Crystal, Space group, Functional, Lowest optical phonon at the zone centre (negative if imaginary) [cm⁻¹]
Nb2RuAg, P4/mmm, HSE06 hybrid DFT, 115.3